WC run on ordered Cs₀.₅K₀.₅O₄Br₀.₅Cl₀.₅ in R3m (remark: doubtful: it includes the strain energy of another functional's geometry) finished: ΔH_mix relative to CsKO₈Cl₂ (R-3m) and CsKO₈Br₂ (R-3m) = 1.226 meV atom⁻¹